Computed values

[r2SCAN+rVV10] amorphous Ta2O5, one He atom, at one cell's lowest site, centred 2.79 Å from the nearest atom of the undisturbed glass, closest contact He to O 2.80 Å, at rest (remark: a learned potential made the glass): highest harmonic frequency of the guest (host atoms fixed) = 190 1/cm, ω_harm of the guest (2nd highest mode, fixed host) = 120 1/cm, 3rd highest harmonic vibrational wavenumber of the guest in the rigid glass = 70 1/cm
[RPBE-D3//r2SCAN+rVV10] O3 on am-SiO2 with a surface Si-CH3 concentration of 4.1×10¹⁴ cm⁻², coverage 0.69 per nm², reacted: split into CH3O (with CH3 from the surface, unbound) and O2 (on C and Si), 1 O-O bond opened (remark: not checked against measurements; one small patch, and a learned potential made the glass; other products may be lower): reactive adsorption energy from the gas (negative if exothermic) = -4.51 eV
[ωB97X-D3(BJ)] gaseous SiHFI2, name: fluorodiiodosilane: d(Si–H) = 1.469 angstrom, d(Si–F) = 1.592 angstrom, Si(center)–I(ligand) distance = 2.395 angstrom, F–Si–H angle = 108 °, F–Si–I angle = 108 °, H–Si–I angle = 110 °
[RPBE//rev-vdW-DF2] IrF2 adsorbed on Si-terminated IrSi(011) (axes b < a < c) (remark: the same calculation in rev-vdW-DF2 missed its lab check; some starts fell apart, so it may be short-lived): E_form (ref. Ir(s), HF(g), H2(g)) = 1.03 eV
[transition-state theory with Eckart tunneling on ωB97M-V//ωB97X-D3(BJ)] silylation channel of the gas-phase TaCl5 + SiH2Cl2 reaction leading to Ta(SiHCl2)Cl4 + HCl (remark: not checked against measurements): log₁₀ of the rate coefficient in cm³ molecule⁻¹ s⁻¹ at 100 °C in the high-pressure limit = -36.3, log₁₀ of the rate coefficient in cm³ molecule⁻¹ s⁻¹ at 200 °C in the high-pressure limit = -31.7, log₁₀ of the rate coefficient in cm³ molecule⁻¹ s⁻¹ at 300 °C in the high-pressure limit = -28.6, log₁₀ of the rate coefficient in cm³ molecule⁻¹ s⁻¹ at 400 °C in the high-pressure limit = -26.5
[transition-state theory on ωB97M-V//r2SCAN+rVV10] amorphous Al2O3 with 7.2×10¹⁴ OH/cm², reaction O-H* + WF6 → O-WF5* + HF, 1.11 nm² periodic slab, gas held at 10 Pa (remark: r2SCAN+rVV10 missed its lab check on sticking probabilities; a higher saddle may lie on the way; one patch of a glass that a learned potential made; other bonds change too; the slab has a lower form): log10 of the backward rate constant (s⁻¹) at 250 °C = 8.4, log10 of the reaction probability per surface collision at 250 °C = -0.1
[PBE0-D3(BJ)/SMD//B3LYP-D4] aqueous-phase reaction between Si(OH)(CH3)(SiH3)2 and HF forming SiF(OH)(CH3)(SiH3) and SiH4, purely implicit solvation in pure water, undissociated molecules at 1 M (remark: checked against only a few measurements; the continuum hydrates HF too weakly): Gibbs free energy of reaction at 25 °C = -130.3 kJ/mol
[B2GP-PLYP-D3(BJ)//ωB97X-D3(BJ)] dissociative ionization of gaseous MnBr(CO)5 to MnBr(CO)4⁺ + CO + 2e⁻ by electron impact (remark: not checked against measurements): Eth (thermochemical, 0 K) = 9.95 eV
[HSE06 on r2SCAN geometries] amorphous In-Ga oxide (In:Ga = 1:1), Ga atom (bonded to 4 O; 3.52 Å from the defect) at an O vacancy holding one H (charge -1; as H on metal; the missing O was bonded to 3 In; nearest metals In at 1.6 Å, In at 2.1 Å, Ga at 3.1 Å, In at 3.5 Å and In at 3.6 Å) (remark: such values missed their lab check; a learned potential made the glass; it may ionize in a larger cell; metals trap two of the electrons, and in HSE06 such forms are almost never as stable as charge +1): ⁷¹Ga QCC (C_Q) = 14.2 MHz
[rev-vdW-DF2] CH3N surface species on NiSi(010) with Ni and Si in the outermost layer (axis lengths b < a < c): Bader charge on the adsorbate (net) = -1.36 e, change in work function due to adsorption of one adsorbate per 1.16 nm² = -0.37 eV, largest harmonic frequency of the adsorbed species = 3003 1/cm
[rev-vdW-DF2] solid Zr(C7H13N2)2(NMe2)2 (C7H13N2 has SMILES CN=C(C)C=C(C)[N-]C), molecular crystal, SG P21/c, 4 f.u./primitive cell: ρ = 1.342 g/cm^3, length of the crystallographic unique axis = 13.181 angstrom
[HSE06 on r2SCAN geometries] amorphous Ga2O3, O atom (neighbours Ga at 1.82 Å (which has 4 O), Ga at 1.85 Å (3 O), Ga at 2.18 Å (5 O); 2.17 Å from the defect) at an O vacancy holding one H (charge 0; as H on metal; the missing O was bonded to 3 Ga; nearest metals Ga at 2.2 Å, Ga at 2.4 Å, Ga at 2.6 Å, Ga at 3.1 Å and Ga at 3.3 Å) (remark: not checked against measurements; a learned potential made the glass; this form is never the stable one in HSE06): ¹⁷O a_iso = -48.0 MHz, smallest-magnitude principal component of the oxygen-17 hyperfine interaction = -37.3 MHz, intermediate-magnitude principal value of the ¹⁷O hyperfine tensor = -38.2 MHz, largest-magnitude principal value of the ¹⁷O hyperfine tensor = -68.4 MHz
[B2GP-PLYP-D3(BJ)//ωB97X-D3(BJ)] the gas-phase dissociative electron attachment e⁻ + TiCl3(OSiMe3) → TiCl2(OSiMe3) + Cl⁻ (remark: not checked against measurements): Eth (thermochemical, 0 K) = 0.65 eV
[r2SCAN+rVV10] cerium-doped Hf0.5Zr0.5O2 in the polar Pca2_1 phase, Ce on 6.25% of cation sites, biaxially strained (-1%) (111) film, single Hf15Zr15Ce2O64 SQS, coherent polarization reversal through the tetragonal structure (remark: not checked against measurements): ferroelectric switching barrier = 54.1 meV per formula unit, ΔE between final and initial polarization states, E_final − E_initial, with dopants kept on their original sites = 6.0 meV per formula unit, Ps along c (ΔP/2) = 53.7 μC/cm2, spontaneous polarization in the film thickness direction = 31.7 μC/cm2
[transition-state theory on r2SCAN+rVV10] amorphous Si36N22C28H54 (SiCN:H, [H] = 39 at.%), reaction Si-CH3 + HBr → Si-Br + CH4 of one molecule with one Si-CH3 bond, at one representative 1.87 Å Si–C bond, attacked Si coordinated by 1 H and 3 C, leaving C by 3 H and 1 Si at 105°, 113° and 114° to that bond (remark: not checked against measurements; the glass is a bond-switching model; a higher saddle may lie on the way; no tunnelling or back reaction): decadic logarithm of the kinetic prefactor in s⁻¹ with the zero-point vibrational term at 25 °C = 12.6, decadic logarithm of the rate coefficient in s⁻¹ for a molecule in the site neighbouring the bond at 400 °C = 4.2, lg r at 400 °C (reaction frequency r per bond in s⁻¹, gas uptake equilibrated at 1 bar) = -2.0, decadic logarithm of the kinetic prefactor in s⁻¹ with the zero-point vibrational term at 400 °C = 12.4, decadic logarithm of the rate coefficient in s⁻¹ for a molecule in the site neighbouring the bond at 900 °C = 7.6, lg r at 900 °C (reaction frequency r per bond in s⁻¹, gas uptake equilibrated at 1 bar) = 1.3
[PBEsol (partly with r2SCAN force constants) + T-matrix and Boltzmann transport] beta-silicon carbide, H-for-C substitution (H_C), neutral, off-center H, 1 unpaired electron (remark: the same calculation in r2SCAN missed its lab check; leaves out scattering by the defect's spin or reorientation; may not be converged in the phonon mesh; from a small supercell, whose images affect the defect strongly): phonon thermal conductivity at 300 K and a defect density of 1 × 10¹⁷ cm⁻³ = 480 W/m·K, phonon thermal conductivity at 300 K and a defect density of 1 × 10¹⁸ cm⁻³ = 459 W/m·K, phonon contribution to the thermal conductivity at 300 K with 1 × 10¹⁹ defects per cm³ = 351 W/m·K, κL at 300 K with 1 × 10²⁰ defects/cm³ = 174 W/m·K
[RPBE] adsorbed Fe cluster of size n = 6 on Ru(0001), most stable configuration found, no reaction with the surface (remark: the same calculation in r2SCAN+rVV10 missed its lab check; its magnetic state differs between methods): Eb = [n E_adatom/slab − E_cluster/slab − (n − 1) E_slab]/n = 0.20 eV, dissociation energy for loss of one atom as an isolated adatom = 0.37 eV, formation energy per metal atom (reference: bulk metal) = 0.33 eV, Eb/n relative to isolated gas-phase atoms (positive = bound) = 3.94 eV, E_frag (3 + 3 atoms, fragments adsorbed) = 0.63 eV
[r²SCAN] titanium substituting for aluminum at the Σ5 (310)[001] symmetric tilt grain boundary in θ-CuAl2, Al-site substitution, d = 1.5 Å from the GB plane, GB area per solute 0.91 nm² (remark: not checked against measurements): energy change on moving the solute from a substitutional site in bulk CuAl2 to the segregation site = -0.21 eV
[PBEsol on r2SCAN+rVV10 geometries] shorted metal-ferroelectric-metal structure of Pca2_1 Hf0.5Zr0.5O2(111) with Ru(0001) as top and bottom electrodes, 6 cation planes thick, ordered alloy, hcp Ru strained to fit the film, abrupt single-domain model, polarization counted from cubic fluorite, with 1 O added for each outermost cation at its top interface, polarized away from the top interface (remark: not checked against measurements): ΔΦBn (top interface, vs. stoichiometric interface) = 0.69 eV
[PBE0-D3(BJ)//ωB97X-D3(BJ)] gaseous MoMeF5, name: pentafluoro(methyl)molybdenum (remark: not checked against measurements): vertical IE = 11.75 eV, first adiabatic ionization energy (cation relaxes to a rearranged structure) = 8.49 eV, EA_vert = 2.91 eV, adiabatic electron affinity = 3.47 eV, first VDE of the corresponding monoanion = 4.06 eV
[PBEsol + Boltzmann transport with a constant mean free path] TaZn2 in P6_3/mmc, no. 194, r²SCAN geometry (remark: not checked against measurements): transverse orbital magnetoresistance ratio averaged over three axes for field times mean free path of 100 T nm = 1.6 %, transverse orbital magnetoresistance ratio averaged over three axes for field times mean free path of 1000 T nm = 58 %, three-axis-averaged longitudinal orbital magnetoresistance at Bλ = 100 T·nm = 0.58 %, three-axis-averaged longitudinal orbital magnetoresistance at Bλ = 1000 T·nm = 14 %
[r2SCAN+rVV10] lone Cu atom on unsupported monolayer 1H-MoS2 with one S vacancy on the upper face, under 2% in-plane biaxial tension, at its adsorption site for approach from above: Bader charge on the Cu atom = 0.08 e, Hirshfeld atomic spin moment, Cu = 0.11 μ_B, net spin magnetization = 1 μ_B, r_min(Cu–Mo) = 2.59 angstrom
[transition-state theory with Eckart tunneling on PW6B95-D3(BJ)//ωB97X-D3(BJ)] gas-phase reaction HfI4 + Si(OCH3)(OSiH3)3 → Hf(CH3O)I3 + SiI(OSiH3)3, second reactant: a molecular model of a methoxy group; surface modeled: silica (remark: not checked against measurements; another of the model's groups binds in the highest saddle, which may lie too low; overstated, as the saddle lies below the reactants): log₁₀ of the rate coefficient in cm³ molecule⁻¹ s⁻¹ at 100 °C in the high-pressure limit = -16.9, log₁₀ of the rate coefficient in cm³ molecule⁻¹ s⁻¹ at 200 °C in the high-pressure limit = -17.1, log₁₀ of the rate coefficient in cm³ molecule⁻¹ s⁻¹ at 300 °C in the high-pressure limit = -17.1, log₁₀ of the rate coefficient in cm³ molecule⁻¹ s⁻¹ at 400 °C in the high-pressure limit = -17.1
[ωB97M-V//ωB97X-D3(BJ)] the gas-phase dissociation Hdmamp⁺ → dmamp⁺ (rearranged) + H, parent molecule: 1-dimethylamino-2-methyl-2-propanol, dmamp: 1-dimethylamino-2-methyl-2-propoxyl radical (remark: not checked against measurements): D(0 K) = 1.67 eV
[LDA] Ca-Hf co-doped wurtzite GaN with 16.7% Ca and 16.7% Hf on the cation sites, (0001) monodomain film, in-plane biaxial strain 0%, a single quasi-random Ga32Ca8Hf8N48 configuration (remark: the same calculation in r2SCAN+rVV10 missed its lab check): d33,f along the film normal = 6.82 pm/V
[ωB97M-V//ωB97X-D3(BJ)] gaseous AlH(NMe2)2, name: bis(dimethylamido)hydridoaluminium: vertical IE = 8.02 eV
[HSE06-D3(BJ)//r2SCAN+rVV10] H-terminated Si(111), reaction BH3(g) + H* → BH2* + H2(g) (exchange with a surface group; the two bonds swap partners) at a surface Si atom, in-plane supercell area 1.15 nm² (remark: not checked against measurements; a higher saddle may lie on the way; no saddle was found): activation barrier from the adsorbed state = 0.90 eV
[r2SCAN-D4//ωB97X-D3(BJ)] the gas-phase ion-pair formation e⁻ + NH2 → NH⁺ + H⁻ + e⁻ (remark: not checked against measurements; a ground state's spin is unsure): Eth (thermochemical, 0 K) = 16.91 eV
[r2SCAN + T-matrix and Boltzmann transport] β-silicon nitride in P6_3/m, no. 176, Er-for-Si substitution (Er_Si), -1 charge state, 1 × 10²⁰ defects per cm³, excluding scattering by free carriers, isotropic average (remark: this method missed its lab check on dopants that give free carriers; the defect's scattering is probably a little low; this method makes the pure crystal's conductivity far too high): lattice thermal conductivity κL at 200 K = 58.6 W/m·K, lattice thermal conductivity κL at 400 K = 42.7 W/m·K, lattice thermal conductivity κL at 600 K = 33.8 W/m·K
[transition-state theory on r2SCAN+rVV10 with PBEsol's prefactor] stepped Mo(110) with a single Mo adatom and a close-packed step having Co at every second edge position (remark: this method missed its lab check on barriers; the added element's arrangement is assumed): adatom jump rate per path on the terrace at 25 °C = 6.1 s⁻¹, adatom jump rate per path on the terrace at 100 °C = 1300 s⁻¹, adatom jump rate per path on the terrace at 250 °C = 560000 s⁻¹, adatom jump rate per path on the terrace at 400 °C = 1.6e+07 s⁻¹
[HSE06 + Boltzmann transport with a constant mean free path] Ca4In2N in I4_1/amd, no. 141, r²SCAN geometry (remark: the same calculation in r2SCAN missed its lab check; so anisotropic that a polycrystal's value can lie far from the mean): initial slope dρ_H/dB of the ordinary Hall resistivity for B ∥ a at 295 K (negative if electron-like) = 15.0 ×10⁻¹⁰ m³/C, weak-field ordinary Hall constant at 295 K for a c-axis field (positive if hole-like) = 7.53 ×10⁻¹⁰ m³/C, ordinary Hall effect (OHE) coefficient averaged over orientations at 295 K (weak field, negative for electrons) = 12.5 ×10⁻¹⁰ m³/C
[CCSD(T)//PBE0-D3(BJ)] gas-phase reaction InCl2(OEt) → InHCl2 + MeCHO (remark: not checked against measurements): 298 K reaction enthalpy = 76.1 kJ/mol